Computed values

compound  case  functional  result
first intermediate in the aqueous cleavage of the Si-O bond of Si(OH)2-O in the ring Si(OH)2O(SiH2O)4 (a cluster model of SiO2) by HF2⁻ with NH4⁺  3 further explicit waters, etchant at 1 mol/L, its parts already together, associative path; at this point: adduct  ωB97M-V/SMD//B3LYP-D4  Si-O Wiberg bond order (bond to the leaving group) 0.51; intrinsic atomic orbital charge on the central Si 1.89 e; intrinsic atomic orbital charge on the leaving O -1.01 e; Si-F Wiberg bond order (new bond) 0.49
second transition state in the aqueous cleavage of the Si-O bond of Si(CH3)(OH)2-OH (a cluster model of a low-k organosilicate) by water  3 further explicit waters, in pure water, associative path; at this point: Si-O breaks and 2 H transfers  ωB97M-V/SMD//B3LYP-D4  Si-O Wiberg bond order (bond to the leaving group) 0.47; intrinsic atomic orbital charge on the central Si 1.77 e; intrinsic atomic orbital charge on the leaving O -0.88 e
first intermediate in the aqueous cleavage of the Si-O bond of SiF3-OH by H3PO4 with H3O⁺  3 further explicit waters, etchant at 1 mol/L, its parts already together, associative path; at this point: adduct  ωB97M-V/SMD//B3LYP-D4  Si-O Wiberg bond order (bond to the leaving group) 0.68; intrinsic atomic orbital charge on the central Si 2.04 e; intrinsic atomic orbital charge on the leaving O -0.85 e
the second intermediate in the aqueous cleavage of the Si-O bond of Si(OH)2-O in the ring Si(OH)2O(SiH2O)3 (a cluster model of SiO2) by H3PO4 with H3O⁺  3 further explicit waters, etchant at 1 mol/L, its parts already together, associative path; at this point: adduct  ωB97M-V/SMD//B3LYP-D4  Si-O Wiberg bond order (bond to the leaving group) 0.60; intrinsic atomic orbital charge on the central Si 1.87 e; intrinsic atomic orbital charge on the leaving O -1.03 e